* Ta₅BGe₃ (P6₃/mcm, no. 193), neutral Ge-site vacancy, vs. pure elements, 36 atoms/cell: MACE-MPA-0 (machine-learned potential) energy of formation 2.46 eV
* ZnMgSe₂ (Cm, no. 8), neutral Mg antisite on the Zn site (site 2 of 3), vs. pure elements, 24 atoms/cell: LDA (remark: doubtful: it includes the strain energy of another functional's geometry) energy of formation -1.07 eV
* VZrHfS₆ (R3, no. 146), neutral vanadium-site vacancy, vs. pure elements, 36 atoms/cell: rVV10 energy of formation 4.75 eV
* Pb₈S₃SeTe₄ (R3̄m, no. 166), neutral Se antisite on the S site, vs. pure elements, 32 atoms/cell: PBEsol energy of formation 0.00 eV
* Sn₆Ge₅Si (P3m1, no. 156), neutral Ge-site vacancy (site 2 of 5), vs. pure elements, 36 atoms/cell: PBEsol energy of formation 0.02 eV
* Hf₄SSe₃Te₄ (Pm, no. 6), neutral Se-site vacancy (site 2 of 3), vs. pure elements, 24 atoms/cell: HSE06+D3(BJ) (remark: doubtful: it includes the strain energy of another functional's geometry) energy of formation 4.77 eV
* ZrYP₂ (R3̄m, no. 166), neutral native Zr interstitial, vs. pure elements, 28 atoms/cell: PBEsol energy of formation 4.93 eV
* CsICl₆ (R3̄m, no. 166), neutral Cs-site vacancy, vs. pure elements, 32 atoms/cell: HSE06 (remark: doubtful: it includes the strain energy of another functional's geometry) energy of formation 5.70 eV
* Ir₅Cr (Amm2, no. 38), neutral Ir-site vacancy (site 2 of 5), Cr-rich limit, 36-atom supercell: mBEEF (remark: doubtful: it includes the strain energy of another functional's geometry) energy of formation 2.14 eV
* Pd₆FeHf (P6₃/mmc, no. 194), neutral Hf-site vacancy, vs. pure elements, 32 atoms/cell: PET-OMat-S (machine-learned potential) energy of formation 4.23 eV
* Tl₂ThLi₂S₄ (C2/m, no. 12), neutral native Tl interstitial, vs. pure elements, 36 atoms/cell: PBEsol (remark: doubtful: this method may have relaxed the cell to another structure than the given one) energy of formation 1.62 eV
* B2NP (P-4m2), neutral B-on-P antisite, 64-atom cell, from the pure elements: r2SCAN energy of formation 1.11 eV
* Zn₄Se₃Te (Pmm2, no. 25), neutral Te-site vacancy, vs. pure elements, 32 atoms/cell: rVV10 energy of formation 1.63 eV
* CrZr₂LaN₄ (P2₁/m, no. 11), neutral La antisite on the Zr site, vs. pure elements, 32 atoms/cell: HSE06 (remark: doubtful: it includes the strain energy of another functional's geometry) energy of formation -0.20 eV
* In₃Sc₂N₅ (R3m, no. 160), neutral Sc-site vacancy (site 2 of 2), vs. pure elements, 30 atoms/cell: HSE06 (remark: doubtful: it includes the strain energy of another functional's geometry) energy of formation 10.19 eV
* ScZrRuAg (P4mm), neutral Sc-on-Zr antisite, 32-atom cell, from the pure elements: PET-OMat-S (machine-learned potential) energy of formation -0.39 eV
* CsZnAs (P-6m2), neutral As interstitial, 36-atom cell, from the pure elements: PBEsol energy of formation 1.32 eV
* Al₃NiRh₂ (P4/mmm, no. 123), neutral Ni-site vacancy, vs. pure elements, 24 atoms/cell: r2SCAN energy of formation 1.16 eV
* Bi₂Sn₄P (R3̄m, no. 166), neutral Sn-site vacancy (3-fold site), vs. pure elements, 28 atoms/cell: OFR2 (remark: doubtful: it includes the strain energy of another functional's geometry) energy of formation 0.75 eV
* NbMoPt2Al4 (Pmm2), neutral Mo vacancy, 32-atom cell, from the pure elements: r2SCAN+SOC (remark: doubtful: it includes the strain energy of another functional's geometry) energy of formation -0.39 eV
* Ca2Au3Zn4Sn (P-4m2), neutral B interstitial, 30-atom cell, from the pure elements: r2SCAN+rVV10 energy of formation 2.17 eV
* CuBa₂GeSi₂ (Fmmm, no. 69), neutral Cu-site vacancy, vs. pure elements, 24 atoms/cell: r2SCAN+SOC (remark: doubtful: it includes the strain energy of another functional's geometry) energy of formation 1.05 eV
* CdZn5S5Se (R3), neutral O interstitial, 24-atom cell, from the pure elements: PBEsol energy of formation -0.07 eV
* AlMnTlF₆ (P312, no. 149), neutral interstitial H atom, vs. pure elements, 27 atoms/cell: MS1 (remark: doubtful: it includes the strain energy of another functional's geometry) energy of formation 1.61 eV